First-principles data

Within r2SCAN+rVV10, ordered Ge0.75Si0.25O2 (Pmm2, #25) is found to have an energy relative to the Immm order of 4.063 meV/atom.